Simulation summary

We ran r2SCAN meta-GGA on RbAlP2O7 [P-1] and found that its field gradient Vzz (Al) is 0.58 ×10²¹ V/m², its field gradient's asymmetry (Al) is 0.38, its quadrupole coupling size (Al) is 2.04 MHz and its highest NQR line (Al) is 0.597 MHz. When hexagonal Mg15Ga [P-6m2] is calculated with r2SCAN meta-GGA, the field gradient Vzz (Ga) is 0.17 ×10²¹ V/m², the field gradient's asymmetry (Ga) is 0.00, the quadrupole coupling size (Ga) is 0.718 MHz and the highest NQR line (Ga) is 0.359 MHz.